Calculations on orthorhombic NpNiSr$_2$S$_5$ [Cmc2$_1$] with r2SCAN yield a calculated band gap of 0.54 eV.